According to DFT-r2SCAN, a rhombohedral barium bismuthate(0001) slab (R3̄) (terminated by a half layer of Bi over BaO₃, from the bulk band edges) has a VBM depth below vacuum of 3.49 eV.
According to r2SCAN+rVV10, a monoclinic Mg(NO₃)₂·2H₂O(001) slab (P2₁/c) (terminated by O over a half layer of O and N, from the bulk band edges) has a VBM depth below vacuum of 8.32 eV.
At the DFT-HSE06 level, a tetragonal Ba₃Ti₂S₇(110) slab (I4/mmm) (terminated by a half layer of S over Ba₃Ti₂S₃, from the bulk band edges) shows a VBM depth below vacuum of 5.87 eV.
According to DFT-r2SCAN, a tetragonal Cs₃MgH₅(110) slab (I4/mcm) (terminated by Cs₂H₂ over Cs, from the bulk band edges) has a VBM depth below vacuum of 3.60 eV.